First-principles data

PET-MAD, by classical dynamics predicts that rubidium strontium mercury fluoride (Rb2SrHgF6) [P2_1/c] (element: F, temperature: 800, vacancies: 0) (remark: an upper limit) has a log10 of F's tracer diffusion coefficient (or its upper limit) at 800 K in the perfect crystal, in dynamics under a universal potential of -8.35 cm²/s and a log10 of F's ionic conductivity (or its upper limit) at 800 K in the perfect crystal, in dynamics under a universal potential of -3.20 S/cm. PET-MAD, by classical dynamics predicts that rubidium hexafluorohafnate(IV) [P-3m1] (element: F, temperature: 800, vacancies: 0) (remark: an upper limit) has a log10 of F's tracer diffusion coefficient (or its upper limit) at 800 K in the perfect crystal, in dynamics under a universal potential of -8.32 cm²/s and a log10 of F's ionic conductivity (or its upper limit) at 800 K in the perfect crystal, in dynamics under a universal potential of -3.42 S/cm.